compound	system	theory	remark	result
cleavage of the Si–O bond by aqueous HF$_{2}$⁻ in the SiF$_{3}$-OSi(OH)$_{3}$ cluster model of SiO$_{2}$	1 M etchant, 3 more waters treated explicitly, associative channel, distinct from the lowest-lying path found	ωB97M-V/SMD//B3LYP-D4	this method missed its lab check	Gibbs energy of activation at 25 °C taken as the largest increase from the reactants or any preceding minimum 24.8 kJ mol⁻¹
aqueous oxidation of the Si-Ge bond of SiH2(GeH3)-GeH3 (a cluster model of SiGe) by peracetic acid with HF	3 additional explicit water molecules, 1 M preassociated etchant, single-step oxidation	ωB97M-V/SMD//B3LYP-D4	this method missed its lab check; ωB97M-V's barriers for Ge and SiGe are far above those from measured etch rates	Gibbs energy of activation at 25 °C taken as the largest increase from the reactants or any preceding minimum 118.7 kJ mol⁻¹; lg(k/s⁻¹) per bond from Eyring theory at 25 °C and c(preassociated etchant) = 1 mol/L -8.0
aqueous cleavage of the Si-F bond of Si(OSiH3)(OH)2-F (a cluster model of fluorinated SiO2) by water	competing associative path, not the lowest found, 3 extra explicit waters, pure water	ωB97M-V/SMD//B3LYP-D4	this method missed its lab check	Gibbs energy of activation at 25 °C taken as the largest increase from the reactants or any preceding minimum 73.3 kJ mol⁻¹
Si(OH)$_{3}$–CH$_{3}$ + F⁻(aq) (Si–C cleavage, low-k OSG cluster model)	associative pathway, 3 additional explicit waters, etchant concentration 1 mol/L	LC-ωPBE-D3(BJ)/SMD//B3LYP-D4	this method missed its lab check	Gibbs energy of activation at 25 °C taken as the largest increase from the reactants or any preceding minimum 173.5 kJ mol⁻¹; log₁₀(k$_{TST}$/s⁻¹) per bond (25 °C, [etchant] = 1 M) -17.6
aqueous cleavage of the Si-O bond of Si(CH3)3-OSi(OH)3 (a cluster model of a silylated oxide or low-k film) by two HF	extra explicit H2O: 3, etchant: 1 mol/L, preassociated, pathway: direct, no adduct	LC-ωPBE-D3(BJ)/SMD//B3LYP-D4	this method missed its lab check	Gibbs energy of activation at 25 °C taken as the largest increase from the reactants or any preceding minimum 95.5 kJ mol⁻¹; lg(k/s⁻¹) per bond from Eyring theory at 25 °C and c(preassociated etchant) = 1 mol/L -3.9
water-induced Si–O bond scission in aqueous Si(OH)$_{3}$-OSiH$_{3}$ (a molecular model of SiO$_{2}$)	competing associative path, not the lowest found, 3 extra explicit waters, pure water	r2SCAN-D4/SMD//B3LYP-D4	this method missed its lab check	Gibbs energy of activation at 25 °C taken as the largest increase from the reactants or any preceding minimum 72.7 kJ mol⁻¹
aqueous etch step in which water breaks the Si-O bond of the Zr-silicate cluster Si(OH)$_{3}$-OZr(OH)$_{3}$ with the aid of H$_{3}$PO$_{4}$	associative pathway, 3 additional explicit waters, etchant concentration 1 mol/L	ωB97M-V/SMD//B3LYP-D4	this method missed its lab check; the metal has fewer neighbors than in many solids, so may react far more easily than its film; the metal may hold too few waters; forms with a further bridge, which can be much lower, were left out	Gibbs energy of activation at 25 °C taken as the largest increase from the reactants or any preceding minimum 85.8 kJ mol⁻¹; log₁₀(k$_{TST}$/s⁻¹) per bond (25 °C, [etchant] = 1 M) -2.2
reaction of the F⁻ anion with YCl$_{2}$(H$_{2}$O)–OY(OH)$_{2}$(H$_{2}$O) (model compound for Y$_{2}$O$_{3}$) that cleaves the Y–O linkage in water	alternative path (not the lowest found) with the incoming ligand adding to the metal first, 3 extra explicit waters, 1 M etchant	ωB97M-V/SMD//B3LYP-D4	this method missed its lab check; the metal has fewer neighbors than in many solids, so may react far more easily than its film; the metal may hold too few waters; ωB97M-V's barriers on metals are below measured ones; forms with a further bridge, which can be much lower, were left out	Gibbs energy of activation at 25 °C taken as the largest increase from the reactants or any preceding minimum 53.4 kJ mol⁻¹
the aqueous cleavage of the Si-Si bond of SiH2(OH)-SiH2CH3 (a cluster model of carbon-doped silicon) by OH⁻	3 further explicit waters, etchant at 1 mol/L, associative path	PBE0-D3(BJ)/SMD//B3LYP-D4	this method missed its lab check	Gibbs energy of activation at 25 °C taken as the largest increase from the reactants or any preceding minimum 67.8 kJ mol⁻¹; log₁₀(k$_{TST}$/s⁻¹) per bond (25 °C, [etchant] = 1 M) 0.9
the aqueous cleavage of the Si-N bond of Si(NH2)3-NHSi(NH2)3 (a cluster model of silicon nitride) by OH⁻	3 further explicit waters, etchant at 1 mol/L, associative path	r2SCAN-D4/SMD//B3LYP-D4	this method missed its lab check; ωB97M-V's Si-N barriers are far below those from measured etch rates	Gibbs energy of activation at 25 °C taken as the largest increase from the reactants or any preceding minimum 66.9 kJ mol⁻¹; log₁₀(k$_{TST}$/s⁻¹) per bond (25 °C, [etchant] = 1 M) 1.1
Si–O bond cleavage in Si(OSiH$_{3}$)(OH)$_{2}$-OSiH$_{3}$ (a cluster model of SiO$_{2}$) by aqueous F⁻ in the presence of NH$_{4}$⁺	3 additional explicit water molecules, 1 M preassociated etchant, alternative associative pathway, not the lowest path found	LC-ωPBE-D3(BJ)/SMD//B3LYP-D4	this method missed its lab check	Gibbs energy of activation at 25 °C taken as the largest increase from the reactants or any preceding minimum 76.6 kJ mol⁻¹
Al–O cleavage reaction Al(OH)$_{2}$(H$_{2}$O)–OSi(OH)$_{3}$ + HF + H$_{3}$O⁺ in water (aluminum silicate cluster model)	via initial addition of the incoming ligand to the metal, 1 M etchant as a preformed complex, 3 added explicit waters	DLPNO-CCSD(T)/CBS//B3LYP-D4 plus ωB97M-V/SMD solvation	this method missed its lab check; the metal has fewer neighbors than in many solids, so may react far more easily than its film; the metal may hold too few waters; ωB97M-V's barriers on metals are below measured ones; forms with a further bridge, which can be much lower, were left out	Gibbs energy of activation at 25 °C taken as the largest increase from the reactants or any preceding minimum 78.2 kJ mol⁻¹; lg(k/s⁻¹) per bond from Eyring theory at 25 °C and c(preassociated etchant) = 1 mol/L -0.9
Si-O bond-breaking step in wet etching of low-k SiCOH (modeled by the Si(CH$_{3}$)(OH)$_{2}$-OSi(OH)$_{3}$ cluster) by H$_{3}$PO$_{4}$ in water	3 additional explicit waters, etchant concentration 1 mol/L, direct mechanism with no adduct formation, alternative to the lowest-energy path located	LC-ωPBE-D3(BJ)/SMD//B3LYP-D4	this method missed its lab check	Gibbs energy of activation at 25 °C taken as the largest increase from the reactants or any preceding minimum 86.0 kJ mol⁻¹
Si-Si bond scission by HF$_{2}$⁻(aq) at the SiH$_{2}$-SiH$_{2}$ unit of cyclo-SiH$_{2}$(SiH$_{2}$)$_{3}$ (a molecular model of a-Si)	associative pathway, 3 additional explicit waters, etchant concentration 1 mol/L	r2SCAN-D4/SMD//B3LYP-D4	this method missed its lab check	Gibbs energy of activation at 25 °C taken as the largest increase from the reactants or any preceding minimum 58.2 kJ mol⁻¹; log₁₀(k$_{TST}$/s⁻¹) per bond (25 °C, [etchant] = 1 M) 2.6
scission of the Si-N bond of Si(NH$_{2}$)F$_{2}$-NH$_{2}$ (a Si3N4 model cluster) by OH⁻ in aqueous solution	associative pathway, 3 additional explicit waters, etchant concentration 1 mol/L	PBE0-D3(BJ)/SMD//B3LYP-D4	this method missed its lab check; ωB97M-V's Si-N barriers are far below those from measured etch rates	Gibbs energy of activation at 25 °C taken as the largest increase from the reactants or any preceding minimum 43.9 kJ mol⁻¹; log₁₀(k$_{TST}$/s⁻¹) per bond (25 °C, [etchant] = 1 M) 5.1
the aqueous oxidation of the Si-C bond of Si(OH)3-CH2SiH3 (a cluster model of SiC or SiCO) by HO2⁻	3 further explicit waters, etchant at 1 mol/L, multistep oxidation	ωB97M-V/SMD//B3LYP-D4	this method missed its lab check; probably too high, as this functional overestimates saddles with a long O-O bond	Gibbs energy of activation at 25 °C taken as the largest increase from the reactants or any preceding minimum 125.3 kJ mol⁻¹; log₁₀(k$_{TST}$/s⁻¹) per bond (25 °C, [etchant] = 1 M) -9.2; log_10 of the per-bond second-order Eyring rate constant (M⁻¹ s⁻¹) at 25 °C in the dilute limit -7.3
aqueous cleavage of the Sn-O bond of Sn(CH3)(OH)2-OSn(OH)2CH3 (a cluster model of a tin-oxo resist) by HF2⁻	extra explicit waters: 3, etchant: 1 M, path: new group binds to the metal first	PBE0-D3(BJ)/SMD//B3LYP-D4	this method missed its lab check; the metal has fewer neighbors than in many solids, so may react far more easily than its film; the metal may hold too few waters; ωB97M-V's barriers on metals are below measured ones; forms with a further bridge, which can be much lower, were left out	Gibbs energy of activation at 25 °C taken as the largest increase from the reactants or any preceding minimum 28.0 kJ mol⁻¹; log₁₀(k$_{TST}$/s⁻¹) per bond (25 °C, [etchant] = 1 M) 7.9
water attack on SiH(SiH$_{3}$)$_{2}$-H (a cluster analogue of silicon) with Si–H bond rupture in aqueous media	no further explicit waters, etchant at 1 mol/L, direct path with no adduct	LC-ωPBE-D3(BJ)/SMD//B3LYP-D4	this method missed its lab check	Gibbs energy of activation at 25 °C taken as the largest increase from the reactants or any preceding minimum 184.0 kJ mol⁻¹; log10 of the reaction rate per bond in 1/s from the Eyring equation for pure water at 25 °C -19.4
Si-C bond-breaking step in wet etching of low-k SiCOH (modeled by the Si(OSiH$_{3}$)$_{3}$-CH$_{3}$ cluster) by HF in water	adduct-free direct pathway, 1 M etchant, 3 added explicit waters	r2SCAN-D4/SMD//B3LYP-D4	this method missed its lab check	Gibbs energy of activation at 25 °C taken as the largest increase from the reactants or any preceding minimum 158.5 kJ mol⁻¹; log₁₀(k$_{TST}$/s⁻¹) per bond (25 °C, [etchant] = 1 M) -15.0
aqueous cleavage of the Hf-O bond of Hf(OH)3-OTi(OH)3 (a cluster model of doped or mixed HfO2) by F⁻	alternative path (not the lowest found) with the incoming ligand adding to the metal first, 3 extra explicit waters, 1 M etchant	LC-ωPBE-D3(BJ)/SMD//B3LYP-D4	this method missed its lab check; the metal has fewer neighbors than in many solids, so may react far more easily than its film; the metal may hold too few waters; ωB97M-V's barriers on metals are below measured ones; forms with a further bridge, which can be much lower, were left out	Gibbs energy of activation at 25 °C taken as the largest increase from the reactants or any preceding minimum 64.1 kJ mol⁻¹
water-induced Si–O bond scission in aqueous SiF$_{3}$-OSi(OH)F$_{2}$ (a molecular model of SiO$_{2}$)	competing associative path, not the lowest found, 3 extra explicit waters, pure water	PBE0-D3(BJ)/SMD//B3LYP-D4	this method missed its lab check; rough, as a constrained structure stands in for a saddle	Gibbs energy of activation at 25 °C taken as the largest increase from the reactants or any preceding minimum 31.9 kJ mol⁻¹
Si-Si bond breaking by a pair of HF molecules in water for silicon modeled as a Si(SiH$_{3}$)(OH)$_{2}$-SiH$_{3}$ cluster	3 additional explicit water molecules, 1 M preassociated etchant, alternative associative pathway, not the lowest path found	DLPNO-CCSD(T)/CBS//B3LYP-D4 plus ωB97M-V/SMD solvation	this method missed its lab check	Gibbs energy of activation at 25 °C taken as the largest increase from the reactants or any preceding minimum 92.0 kJ mol⁻¹
H$_{3}$O⁺-assisted cleavage of the Si-O bond in the HSQ model cluster SiH(OSiH$_{3}$)$_{2}$-OSiH$_{3}$ by aqueous HF	3 additional explicit water molecules, 1 M preassociated etchant, alternative associative pathway, not the lowest path found	PBE0-D3(BJ)/SMD//B3LYP-D4	this method missed its lab check	Gibbs energy of activation at 25 °C taken as the largest increase from the reactants or any preceding minimum 81.3 kJ mol⁻¹
aqueous cleavage of the Si-O bond of Si(OH)3-OH by HF with acetic acid	with 3 extra water molecules treated explicitly, 1 mol L⁻¹ preassembled etchant, via an associative pathway	ωB97M-V/SMD//B3LYP-D4	this method missed its lab check	Gibbs energy of activation at 25 °C taken as the largest increase from the reactants or any preceding minimum 48.8 kJ mol⁻¹; lg(k/s⁻¹) per bond from Eyring theory at 25 °C and c(preassociated etchant) = 1 mol/L 4.2